Ca<sub>3</sub>Cu<sub>2</sub>Ag<sub>4</sub> (space group C2/m)
functional: r2SCAN meta-GGA
Ca 3d partial density of states at the Fermi level per eV per Ca atom: 0.34
Cu 3d partial density of states at the Fermi level per eV per Cu atom: 0.053
Ag 4d partial density of states at the Fermi level per eV per Ag atom: 0.027

RhZnGa<sub>4</sub> (space group I4/mcm)
functional: r2SCAN meta-GGA
Rh 4d partial density of states at the Fermi level per eV per Rh atom: 0.36
Zn 3d partial density of states at the Fermi level per eV per Zn atom: 0.019
Ga 4s partial density of states at the Fermi level per eV per Ga atom: 0.088
Ga 4p partial density of states at the Fermi level per eV per Ga atom: 0.35

VFe<sub>5</sub>Al<sub>2</sub> (space group I4/mmm)
functional: r2SCAN meta-GGA
V 3d partial density of states at the Fermi level per eV per V atom: 0.84
Fe 3d partial density of states at the Fermi level per eV per Fe atom: 0.60
Al 3p partial density of states at the Fermi level per eV per Al atom: 0.20

Mg<sub>3</sub>Ti<sub>2</sub>TaN<sub>6</sub> (space group C2/m)
functional: r2SCAN meta-GGA
Ti 3d partial density of states at the Fermi level per eV per Ti atom: 0.70
Ta 5d partial density of states at the Fermi level per eV per Ta atom: 0.46
N 2p partial density of states at the Fermi level per eV per N atom: 0.083

Mg<sub>3</sub>Ag<sub>12</sub>Al (space group P4/mmm)
functional: r2SCAN meta-GGA
Ag 4d partial density of states at the Fermi level per eV per Ag atom: 0.039
Al 3p partial density of states at the Fermi level per eV per Al atom: 0.60

La<sub>2</sub>Pt<sub>3</sub>SnSi<sub>4</sub> (space group P-4m2)
functional: r2SCAN meta-GGA
La 5d partial density of states at the Fermi level per eV per La atom: 0.31
La 4f partial density of states at the Fermi level per eV per La atom: 0.070
Pt 5d partial density of states at the Fermi level per eV per Pt atom: 0.13
Sn 5s partial density of states at the Fermi level per eV per Sn atom: 0.078
Sn 5p partial density of states at the Fermi level per eV per Sn atom: 0.13
Si 3p partial density of states at the Fermi level per eV per Si atom: 0.19

Ni<sub>3</sub>Au<sub>2</sub>Ga<sub>2</sub> (space group R-3m)
functional: r2SCAN meta-GGA
Ni 3d partial density of states at the Fermi level per eV per Ni atom: 0.67
Au 5d partial density of states at the Fermi level per eV per Au atom: 0.13
Ga 4s partial density of states at the Fermi level per eV per Ga atom: 0.088
Ga 4p partial density of states at the Fermi level per eV per Ga atom: 0.37

Co<sub>5</sub>GaAl<sub>2</sub>B<sub>2</sub> (space group P4/mbm)
functional: r2SCAN meta-GGA
Co 3d partial density of states at the Fermi level per eV per Co atom: 0.23
Ga 4s partial density of states at the Fermi level per eV per Ga atom: 0.002
Ga 4p partial density of states at the Fermi level per eV per Ga atom: 0.053
Al 3p partial density of states at the Fermi level per eV per Al atom: 0.053
B 2p partial density of states at the Fermi level per eV per B atom: 0.052

AgAuIn<sub>2</sub>Se<sub>4</sub> (space group I-42m)
functional: r²SCAN+rVV10
Ag 4d partial density of states at the Fermi level per eV per Ag atom: 0.006
Au 5d partial density of states at the Fermi level per eV per Au atom: 0.010
In 5s partial density of states at the Fermi level per eV per In atom: 0.00
In 5p partial density of states at the Fermi level per eV per In atom: 0.00
Se 4p partial density of states at the Fermi level per eV per Se atom: 0.009

LaRhIr (space group Imma)
functional: r2SCAN meta-GGA
La 5d partial density of states at the Fermi level per eV per La atom: 0.19
La 4f partial density of states at the Fermi level per eV per La atom: 0.031
Rh 4d partial density of states at the Fermi level per eV per Rh atom: 0.37
Ir 5d partial density of states at the Fermi level per eV per Ir atom: 0.53

ScPdZn<sub>11</sub> (space group C2/m)
functional: r2SCAN meta-GGA
Sc 3d partial density of states at the Fermi level per eV per Sc atom: 1.39
Pd 4d partial density of states at the Fermi level per eV per Pd atom: 0.24
Zn 3d partial density of states at the Fermi level per eV per Zn atom: 0.009

Zr<sub>2</sub>MnAl<sub>3</sub> (space group P6<sub>3</sub>/mmc)
functional: r2SCAN meta-GGA
Zr 4d partial density of states at the Fermi level per eV per Zr atom: 0.85
Mn 3d partial density of states at the Fermi level per eV per Mn atom: 0.49
Al 3p partial density of states at the Fermi level per eV per Al atom: 0.12